Computed values

| Compound | Symmetry | Case | Theory | Change in distance of the outermost Pd atoms from the slab midplane on relaxation [Å] |
|---|---|---|---|---|
| BaPd2S4 | P21/m, no. 11 | (0 1 0)-oriented surface, terminated by a half layer of PdS2 over BaPdS2 | r²SCAN | -0.35 |